[GGA-PBE] HfC [P63mc]: density = 10.06 g/cm³, mean distance to the nearest neighbour = 2.160 Å, lattice constant a = 3.664 Å, lattice constant c = 10.82 Å, mean distance from the Hf site to its 4 nearest neighbours = 2.179 Å; vs expt.: HfC (NaCl type, Fm-3m): density 12.6 g/cm³
[GGA-PBEsol] VInO3 [Pnma], using the InCrO3 cell parameters: magnetic moment = 0.39 μB per atom